Simulation summary

PET-OMat-S (machine-learned potential) run on L12 scandium trialuminide [Pm-3m], ε_biax = -1.5% in the (001) plane finished: cell volume per atom = 16.9 Å^3/atom
PBEsol run on monoclinic KH2PO3S [Cm] finished: lowest q = 0 optical phonon frequency ν_opt (minus sign if imaginary) = 82.92 1/cm, relative permittivity εr (electronic contribution, averaged over directions) = 2.797, mean long-wavelength refractive index = 1.672